Calculated properties

| Formula | Case | Functional | Remark | Result |
|---|---|---|---|---|
| monoclinic Ga$_2$O$_3$ | defect pair of a Mg-on-Ga substitution and H at an interstitial site, charge 0, on the Ga site with 6 O at 1.94 to 2.07 Å, atom: O with 2 Ga at 1.80 to 1.91 Å and 1 Mg at 2.00 Å, 2.0 Å from the defect | r2SCAN ΔSCF | such values missed their lab check | O 1s core-level shift relative to the same site in the perfect crystal -0.57 eV; O 1s BE shift referenced to the mean over O sites in the pristine host -0.79 eV; O 1s initial-state CLS vs. the equivalent site in defect-free bulk -0.71 eV; ΔE$_B$(O 1s) due to final-state effects (vs. the same site in the pristine host) 0.14 eV |
| amorphous Y$_2$O$_3$/amorphous SiO$_2$ heterostructure | O atom (bonded to 1 Si at 1.65 Å and 2 Y at 2.25 to 2.28 Å; 1.0 Å into the amorphous Y2O3 from the interface) in a stack | r2SCAN ΔSCF on HSE06 geometries | atoms' shifts narrowly missed their lab check; one small model of the interface | O 1s core-level shift with respect to the mean binding energy in the a-Y$_2$O$_3$ interior 1.64 eV |
| Ta(110) (clean surface) | O atom (in OH; bonded to H, and to 3 Ta of the surface) of reacted H2O (split into OH (on Ta) and H (on Ta)), surface coverage 0.81 nm⁻² | PBEsol ΔSCF on r2SCAN+rVV10 geometries | not checked against measurements; other products may be lower | work-function-corrected O 1s binding energy shift vs. O with 2 bonded H neighbours in H$_2$O vapour (Φ of the adsorbate-free surface added) -2.18 eV |
| HfO$_2$ film on the Si(001) substrate | O atom (bonded to 4 Hf at 2.05 to 2.27 Å; 2.6 Å from the defect's centre; 4.4 Å into the amorphous HfO2 from the interface) at an O vacancy (charge 0; 4.2 Å into the amorphous HfO2 from the interface) in a stack | HSE06 ΔSCF | atoms' shifts narrowly missed their lab check; one small model of the interface | ΔE$_B$(O 1s) relative to the same atom in the defect-free system -0.01 eV |
| amorphous In-Ga mixed oxide with a molar In-to-Ga ratio of 3:1 | O atom (neighbours Ga at 1.88 Å (which has 4 O), Ga at 1.91 Å (4 O), In at 2.19 Å (5 O), In at 2.55 Å (6 O); 2.25 Å from the defect) at an O vacancy (charge +2; the missing O was bonded to 4 In and 1 Ga; nearest metals Ga at 2.2 Å, In at 2.2 Å, In at 2.4 Å, In at 2.5 Å and In at 2.6 Å) | r2SCAN ΔSCF | not checked against measurements; a learned potential made the glass; includes a lasting rearrangement of the glass; without the cell's charged background, about 0.2 eV higher per unit of positive charge | O 1s XPS binding energy shift vs. the mean over O atoms in the defect-free film 1.10 eV |
| Ir(111) (clean surface) | O atom (in C4CrO4; bonded to C; O-C 1.15 Å; one of 3 alike) of reacted Cr(CO)6 (split into C4CrO4 (on Ir) and 2 × CO (on Ir)), surface coverage 0.98 nm⁻² | PBEsol ΔSCF on r2SCAN+rVV10 geometries | not checked against measurements; other products may be lower | O 1s binding energy shift relative to O bonded to C in gas-phase Cr(CO)$_6$ (work function of the adsorbate-free surface added) -2.51 eV |
| a-InGaZnO$_4$ model prepared by cooling at 3 K/ps | O atom (neighbours Zn at 1.98 Å (which has 4 O), In at 2.13 Å (6 O), Ga at 2.18 Å (5 O), In at 2.20 Å (6 O)), defect-free, melt-quenched sample 1 | r2SCAN ΔSCF | not checked against measurements; a learned potential made the glass | O 1s XPS binding energy shift vs. the mean over O atoms in the defect-free film -0.33 eV |
| amorphous In-Ga-Zn-O (In:Ga:Zn = 1:3:2) | O atom (neighbours Ga at 1.86 Å (which has 4 O), Ga at 1.92 Å (5 O), In at 2.13 Å (5 O)), defect-free, melt-quenched sample 7 | LAK ΔSCF on r2SCAN geometries | not checked against measurements; a learned potential made the glass | O 1s XPS binding energy shift vs. the mean over O atoms in the defect-free film 0.14 eV |
| SiO2 on Si(110) | O atom (bonded to 2 Si at 1.62 Å with an angle of 149°; 1.6 Å from the defect's centre; 1.8 Å into the amorphous SiO2 from the interface) at a Si dangling bond (backed by two O and one Si) (charge 0; spin moment 1 μB; 1.4 Å into the amorphous SiO2 from the interface) in a stack | HSE06 ΔSCF | atoms' shifts narrowly missed their lab check; one small model of the interface; the mean of any spin-split line | O 1s binding energy shift relative to the average inside the defect-free amorphous SiO$_2$ -0.80 eV |
| HfO2/nitrided SiO2 on Si(001) | O atom (bonded to 2 Si at 1.61 to 1.62 Å with an angle of 141°; 1.7 Å into the amorphous SiO2 from the Si/SiO2 interface at the channel's lower face) in a stack | HSE06 ΔSCF | atoms' shifts narrowly missed their lab check; one small model of the interface | ΔBE(O 1s) vs. the interior mean of the a-SiO$_2$ on the channel's top surface 0.21 eV |
| amorphous HfO2 between TiN(001) electrodes with 5.2 more O per nm² | O atom (bonded to 3 Hf at 2.03 to 2.23 Å; 2.6 Å from the defect's centre; 4.5 Å into the amorphous HfO2 from the electrode's outer plane) at an O vacancy (4.2 Å into the amorphous HfO2 from the electrode's outer plane) in a stack | LAK ΔSCF on r2SCAN geometries | atoms' shifts narrowly missed their lab check; one small model of the interface; the stack has a lower, rebuilt form; includes a wider rearrangement of the stack; atoms move off their sites; the defect has rebonded away from its first site | ΔE$_B$(O 1s) relative to the same atom in the defect-free system 1.07 eV |
| amorphous Ga-Zn oxide (Ga:Zn = 1:5) | O atom (neighbours Zn at 1.84 Å (which has 3 O), Zn at 1.89 Å (4 O), Zn at 1.94 Å (4 O); 2.89 Å from the defect) at an O vacancy (charge 0; the missing O was bonded to 1 Ga and 2 Zn; nearest metals Ga at 1.6 Å, Zn at 1.7 Å, Zn at 2.4 Å, Zn at 2.8 Å and Zn at 2.8 Å) | LAK ΔSCF on r2SCAN geometries | not checked against measurements; a learned potential made the glass | O 1s XPS binding energy shift vs. the mean over O atoms in the defect-free film -0.62 eV |